DFT results

Crystal & System & Method & Remark & Atoms-in-molecules charge on the reacting aluminum atom in the transition structure [e] & Atoms-in-molecules charge on the reacting nitrogen atom in the transition structure [e] \\
\hline
AlN(10-10) with all top-layer Al and N atoms singly terminated by OH and H, respectively & etch step *Al + *NH + HF(g) + HF(g) → *Al-F + *NH-H + HF(g) (HF splitting its H-F bond over Al and NH, with a second HF as the proton's relay), cell area 0.93 nm² & r2SCAN+rVV10 & other bonds change too; the saddle covers only a later part of the step; the surface is metastable, as it has a lower form; charges from the smooth valence density & 2.44 & -2.06 \\